DFT results

Formula; Space group; Case; Functional; Result
TiZr3SSe7; P3m1; +1% biaxial strain in the (0001) plane, other dimensions held; HISS+SOC; computed minimum direct band gap 1.133 eV
SrTiSb; I4/mmm; at the lattice parameters of SrScSb; LDA; magnetic moment per atom 0.22 Bohr magnetons per atom